Calculated properties

Within DFT-r2SCAN, InAs:Sb (F-43m, N_Sb = 5.6×10²⁰ cm⁻³, 3.12% of As sites) (periodic doping, neutral charge state, lattice vectors held at pristine r2SCAN+rVV10 values, SOC off) (remark: not checked against measurements) is found to have an rms electron–impurity matrix element times supercell volume at momentum transfer 0.90 Å⁻¹, 1.27 eV from the band edge of 61 eV Å³.